intermetallic TiTaAl$_{4}$ (space group Cmcm) by MACE-MPA-0 (machine-learned potential) => heat of formation -0.35 eV/atom
hafnium titanium nitride (Hf$_{2}$TiN) (space group Immm), (100)-oriented surface, t$_{film}$ = 11.3 Å by HSE12s => density of states within about 0.2 eV of the Fermi energy 0.682 states/eV per atom
potassium rhodium phosphide (KRh$_{2}$P$_{2}$) (space group I4/mmm), (100)-oriented surface, t$_{film}$ = 3.9 Å by SevenNet-0 (machine-learned potential) => surface energy per unit area 0.93 J m⁻²
WB2 (space group R-3m) by PET-OMat-S (machine-learned potential) => heat of formation -0.32 eV/atom
In8Se (space group I4/mmm) by PET-OMAD-S (machine-learned potential) (remark: doubtful: the cell is unstable against strain in DFT) => elastic tensor component C$_{11}$ 34.04 GPa, elastic tensor component C$_{12}$ 44.13 GPa, elastic tensor component C$_{13}$ 33.74 GPa, elastic tensor component C$_{33}$ 46.29 GPa, elastic tensor component C$_{44}$ 8.62 GPa
intermetallic LaFeAl$_{4}$ (space group Pmma) by PBEsol+DMFT => calculated bandgap 0.00 eV
L10 NbIr, Y$_{\mathrm{Nb}}$ center, substituted fraction x = 1/16 by r²SCAN+SOC (remark: doubtful) => substitution energy 0.67 eV
CoPdNi2 (space group P4/mmm), (110) surface, 3.6 Å film by HSE12s (remark: doubtful: the cells may be in different spin or electronic states, so their differences needn't come from the stated change) => density of states within about 0.2 eV of the Fermi energy 0.222 states/eV per atom, spin polarisation of the electronic states near the Fermi level -5.11 %, max. atomic spin moment m$_{s}$ 2.480 Bohr magnetons
intermetallic Mg$_{5}$Zn$_{4}$Al$_{4}$ (space group I4/m), (101)-oriented surface, t$_{film}$ = 3.8 Å by PET-OMAD-S (machine-learned potential) => surface energy per unit area 0.96 J m⁻²
SiGe$_{7}$ (space group Cm) by DFT-LDA (remark: doubtful: it includes the strain energy of another functional's geometry) => alloy formation energy referenced to the P63/mmc phases of silicon and germanium 6.731 meV per atom
intermetallic Fe$_{5}$Zn (space group Cmmm), (010)-oriented surface, t$_{film}$ = 17.8 Å by DFT (PBEsol) => surface energy per unit area 2.98 J m⁻²
KNaPdS2 (space group Cmc21), (010) surface, 22.0 Å film by r²SCAN-L => VBM depth below vacuum 3.53 eV
D03 Fe$_{3}$Ga, Al$_{\mathrm{Fe}}$ center (next to 8 Fe), substituted fraction x = 1/24 by PET-OMat-S (machine-learned potential) => substitution energy -0.28 eV
intermetallic Zr$_{5}$InPb$_{3}$ (space group P6$_{3}$/mcm), Hg$_{\mathrm{In}}$ center, substituted fraction x = 1/4 by SOGGA => substitution energy -0.02 eV
In2Ga2P3As (space group R3m), neutral H interstitial, 48-atom cell by BLYP (remark: doubtful) => net spin magnetization integrated over the cell 0.455 Bohr magnetons, max. atomic spin moment m$_{s}$ 0.106 Bohr magnetons
PtN$_{2}$O$_{2}$ (space group R$\bar{3}$m), Au$_{\mathrm{Pt}}$ center, substituted fraction x = 1/7 by DFT-LDA => net spin magnetization integrated over the cell 1.003 Bohr magnetons, max. atomic spin moment m$_{s}$ 0.343 Bohr magnetons
intermetallic Au$_{2}$SnBi (space group P$\bar{6}$m2), Pb$_{\mathrm{Bi}}$ center, substituted fraction x = 1/8 by r²SCAN+SOC (remark: doubtful: it includes the strain energy of another functional's geometry) => substitution energy -0.11 eV
francium rubidium manganese fluoride (FrRbMnF$_{6}$) (space group F$\bar{4}$3m), (110)-oriented surface, t$_{film}$ = 9.4 Å by HSE06 hybrid DFT => VBM depth below vacuum 9.28 eV
lanthanum yttrium phosphide (LaYP$_{2}$) (space group R$\bar{3}$m) by DFT (PBEsol) => incompressibility 84 GPa
Ga$_{4}$Al$_{4}$As$_{5}$Sb$_{3}$ (space group P3m1), Zn$_{\mathrm{Ga}}$ center (site 2 of 4), substituted fraction x = 1/12 by vdW-DF-cx (remark: doubtful) => net spin magnetization integrated over the cell 0.000 Bohr magnetons, max. atomic spin moment m$_{s}$ 0.000 Bohr magnetons
intermetallic Ag$_{5}$Cu, (010)-oriented film, ~8 Å slab cut parallel to {11-20} of the hexagonal parent structure, with Zn occupying the outermost Ag sites by r2SCAN meta-GGA => density of states within about 0.2 eV of the Fermi energy 0.325 states/eV per atom
InAlAsSb (space group P3m1), Sn$_{\mathrm{As}}$ center (next to 1 Al and 3 In), substituted fraction x = 1/8 by HSE06 hybrid DFT => calculated HOMO-LUMO gap 0.000 eV
La2ZnIn (space group P4/mmm), (110) surface, 13.3 Å film by DFT (PBEsol) => calculated bandgap 0.00 eV
Mn$_{2}$GeI$_{6}$, neutral Mn$_{\mathrm{Ge}}$ center in a sheet, supercell of 36 atoms by HSEsol (remark: not the ground state) => electron affinity χ 3.10 eV